DFT results

| compound | symmetry | theory | remark | energy of mixing from Cu2GeSe3 and Cu2GeS3 in the Cc structure [meV/atom] |
|---|---|---|---|---|
| triclinic Cu<sub>4</sub>Ge<sub>2</sub>SeS<sub>5</sub> | P1 | LDA | doubtful: it includes the strain energy of another functional's geometry | 7.783 |